Computed values

LDA run on SnZnO2 (P4mm) finished: theoretical lowest direct bandgap = 1.810 eV
PBEsol run on monoclinic zinc metatitanate (C2/m) finished: theoretical lowest direct bandgap = 2.989 eV; vs measured: ZnTiO3 (R-3): band gap 3.1 eV
PBEsol run on TiGeSiO6 (P2), -3% uniaxial strain along [010], other dimensions held finished: theoretical lowest direct bandgap = 4.495 eV
PBE0@PBE run on In4AsP3 (P-43m) finished: theoretical lowest direct bandgap = 1.390 eV
HSEsol run on PbGe2SiO8 (C2) finished: theoretical lowest direct bandgap = 3.175 eV
PBE run on alpha-CdSO4 (Pmn21), +1.5% biaxial strain in the (001) plane finished: theoretical lowest direct bandgap = 3.091 eV
PBEsol run on Ga2AlAs3 (Imm2) finished: theoretical lowest direct bandgap = 0.892 eV
PBE run on rhombohedral Hf₂IrAgSn₂ (R3m), -1.6% uniaxial deformation along [1-100] finished: theoretical lowest direct bandgap = 1.225 eV